Simulation summary

Q: What does r²SCAN give for an O atom (bonded to 1 In and 2 Ga; 3.86 Å from the defect) at interstitial H (charge -1; as a hydroxyl; nearest metals Ga at 2.4 Å, In at 2.5 Å, Zn at 2.7 Å, In at 2.9 Å and In at 3.0 Å) in underdense amorphous InGaZnO4 of density 4.75 g/cm³ (remark: not checked against measurements; a learned potential made the glass; metals trap two of the electrons, and in HSE06 such forms are almost never as stable as charge +1; without the cell's charged background, about 0.2 eV higher per unit of positive charge; with the core hole its sign may differ)?
A: The initial-state O 1s binding energy relative to the average for oxygen in the defect-free film is 0.20 eV and the O 1s binding energy shift in the initial-state approximation, relative to the same atom without the defect is 0.03 eV.